First-principles data

formula & space group & theory & result & experimental value \\
\hline
HoPtGe2 & Immm & r2SCAN & mean Bader basin volume (Ho) 16.4 Å³; mean Bader basin volume (Pt) 23.0 Å³; mean Bader basin volume (Ge) 18.5 Å³ & - \\
MnIn2HfO6 & R3 & r2SCAN+U & mean Bader basin volume (Mn) 10.4 Å³; mean Bader basin volume (In) 12.0 Å³; mean Bader basin volume (Hf) 10.2 Å³; mean Bader basin volume (O) 13.4 Å³ & - \\
Hf$_2$Zn$_2$In & Cmmm & r2SCAN & mean Bader charge (Hf) 1.14 e; mean Bader charge (Zn) -0.76 e; mean Bader charge (In) -0.76 e & - \\
K$_3$Ge(OH)S$_3$·H$_2$O & P-1 & r2SCAN & electron mass (at 3° from c) 0.41 m_e; electron mass (at 5° from b) 0.47 m_e; electron mass (at 5° from the normal to the bc plane) 0.58 m_e & - \\
Ba$_3$Sr$_4$In & P4/mmm & r2SCAN & elastic constant (C11) 27.2 GPa; elastic constant (C12) 1.9 GPa; elastic constant (C13) 6.9 GPa; elastic constant (C33) 29.6 GPa; elastic constant (C44) 9.5 GPa; elastic constant (C66) 4.3 GPa & - \\
Fr$_2$KRhF$_6$ & Fm-3m & r2SCAN & energy above hull 0.0 meV/atom; density 6.08 g/cm³; formation energy with spin-orbit coupling -2.629 eV/atom & - \\
Ca2Mg(BO3)2 & C2/m & r2SCAN & electron mass (at 9° from the normal to the ab plane) 0.79 m_e; electron mass (along b) 1.1 m_e; electron mass (at 9° from a) 1.2 m_e & - \\
Ti$_4$NiGaN$_2$ & P-6m2 & r2SCAN & shear modulus 90.9 GPa; Young's modulus 234 GPa; Poisson ratio 0.29; density 5.85 g/cm³; hydrostatic bulk modulus 182 GPa; universal anisotropy index 0.11 & - \\
Ti$_6$CON & P4$_2$nm & r2SCAN & interband ε2 (0.5 eV) 42; interband ε2 (0.75 eV) 33; interband ε2 (1 eV) 27; interband ε2 (1.25 eV) 21; interband ε2 (1.5 eV) 19; interband ε2 (2 eV) 19 & - \\
Ce$_3$Zn$_{22}$ & I4$_1$/amd & r2SCAN & energy of formation -0.29 eV per atom & - \\
Cs7Nb(SO4)6 & R-3 & r2SCAN & computed least direct gap 3.43 eV & - \\
Y2GeO5 & C2/c & r2SCAN shifted to the HSE06 gap & refractive index at long wavelengths 1.81; electronic permittivity 3.29; refractive index at 589 nm 1.84; birefringence at long wavelengths 0.024; birefringence at 589 nm 0.025; Abbe number 50 & Y2GeO5 (phase not stated): refractive index = 1.848 \\
Pb(N$_3$)Br & Pnma & r2SCAN & bulk modulus 28 GPa & - \\
Y$_3$Fe$_2$Si$_3$ & Cmcm & r2SCAN & mean Bader charge (Y) 1.57 e; mean Bader charge (Fe) -0.38 e; mean Bader charge (Si) -1.32 e & - \\
TiCuZnIn & Pmmm & r2SCAN & quadrupole coupling size (Cu) 10.2 MHz; highest NQR line (Cu) 5.22 MHz; field gradient Vzz (Zn) 3.50 ×10²¹ V/m²; field gradient's asymmetry (Zn) 0.44; quadrupole coupling size (Zn) 10.3 MHz; highest NQR line (Zn) 2.99 MHz & - \\
Co$_2$Pt$_3$Cu & P4/mmm & r2SCAN & mean Bader charge (Co) 0.61 e; mean Bader charge (Pt) -0.52 e; mean Bader charge (Cu) 0.36 e & - \\
BeZnSi2P4 & I-4 & r2SCAN+SOC & valence split off energy 0.059 eV; valence spin splitting 0.00 meV; conduction spin splitting 3 meV & - \\
ordered CsK$_{0.5}$Na$_{0.5}$Se & Ibam & r2SCAN+rVV10 & distance to the next valence band 0.00 eV & - \\
K4Y3US8 & R-3m & r2SCAN+rVV10 shifted to the HSE06 gap & refractive index at long wavelengths 2.32; electronic permittivity 5.39; refractive index at 589 nm 1.99; birefringence at long wavelengths 0.303; birefringence at 589 nm 0.158; onset of direct absorption at 1 per μm 1.08 eV & - \\
ordered Fe$_2$CoGe$_{0.5}$Si$_{0.5}$ & P-4m2 & r2SCAN & net moment 1.40 μB per atom & - \\
La$_3$Zn$_4$Si$_4$ & Immm & r2SCAN & wavelength (dip in reflectance) 680 nm; reflectance (dip in reflectance) 47 % & - \\
ordered Hf$_{0.5}$Ti$_{0.5}$Ni & P2$_1$/m & r2SCAN & states at the Fermi level 0.61 per eV per atom & - \\
C$_{17}$H$_{16}$O$_2$ & P2$_1$ & r2SCAN+rVV10 & electrons per atom (filled shells, C 2p) 2.9; band centre from the valence band top (filled shells, C 2p) -4.34 eV; electrons per atom (filled shells, H 1s) 0.7; band centre from the valence band top (filled shells, H 1s) -5.25 eV; electrons per atom (filled shells, O 2p) 4.7; band centre from the valence band top (filled shells, O 2p) -3.46 eV & - \\
RhCu2Sn4 & R-3m & r2SCAN & electrons per atom (filled shells, Rh 4d) 8.5; band centre from the Fermi level (filled shells, Rh 4d) -2.58 eV; electrons per atom (filled shells, Cu 3d) 9.7; band centre from the Fermi level (filled shells, Cu 3d) -3.62 eV; electrons per atom (filled shells, Sn 5s) 1.5; band centre from the Fermi level (filled shells, Sn 5s) -7.36 eV & - \\